Simulation summary

When manganese tantalum selenide (MnTa2Se4) (C2/m) is calculated with PET-OMat-S (machine-learned potential), the energy of formation is -0.68 eV per atom.